Computed values

At the transition-state theory on rev-vdW-DF2//r2SCAN+rVV10 level, tetrakis(dimethylamido)zirconium adsorbed on a full inhibitor layer of butanethiol (bound by BuSH → C4H9S* + ½ H2; 6.1 per nm²) on clean W(110) surface (1.48 nm² supercell, gas pressure 10 Pa) (remark: not checked against measurements; with estimated vibrations) shows a log10 of the equilibrium fractional coverage by the intact molecule, ignoring reactions (250 °C) of -11.8.
At the ωB97M-V//r2SCAN+rVV10 level, the reaction O-H* + HfCl4 → O-HfCl3* + HCl at a full inhibitor layer of pinacolborane (bound by HBpin + H* → BC6H12O2* + H2; 3.3 per nm²), less one molecule per cell, on amorphous HfO2 surface bearing 6.7 OH groups per nm² (1.19 nm² supercell) (remark: not checked against measurements; one patch of a glass that a learned potential made) shows a reaction energy (from the separated reactants to the adsorbed products) of -1.13 eV and a reaction energy (from the separated reactants to the separated products) of -0.76 eV.